Computed values

| formula | case | theory | remark | result |
|---|---|---|---|---|
| InGaZnO<sub>4</sub> with an amorphous structure | Ga atom (with a share of the trapped electrons; neighbours O at 1.93, 1.94 and 2.05 Å; nearest metal Zn at 2.70 Å; 1.95 Å from the defect) at an O vacancy holding one H (charge -1; as H on metal; the missing O was bonded to 1 In, 2 Ga and 1 Zn; nearest metals Ga at 2.0 Å, Zn at 2.0 Å, Ga at 2.2 Å, In at 2.4 Å and Zn at 3.3 Å) | LAK ΔSCF on r2SCAN geometries | not checked against measurements; a learned potential made the glass; it may ionize in a larger cell; metals trap two of the electrons, and in HSE06 such forms are almost never as stable as charge +1; without the cell's charged background, about 0.2 eV higher per unit of positive charge | ΔE<sub>B</sub>(Ga 2p) with respect to the pristine-film Ga average -0.62 eV |
| monoclinic gallium sesquioxide | S<sub>O</sub> defect, charge +2, on the O site with 3 Ga at 1.84 to 1.94 Å, atom: Ga with 3 O at 1.80 to 1.84 Å and 1 S at 2.25 Å, 2.2 Å from the defect | r2SCAN ΔSCF | such values missed their lab check, which had only other elements | Ga 2p binding energy shift with respect to the corresponding site in the pristine bulk 0.91 eV; ΔE<sub>B</sub>(Ga 2p) relative to the perfect-crystal Ga site average 0.96 eV; initial-state contribution to the Ga 2p core-level shift relative to the same site in the perfect crystal 1.17 eV; final-state relaxation contribution to the Ga 2p BE shift from the perfect-lattice value at the same site -0.26 eV |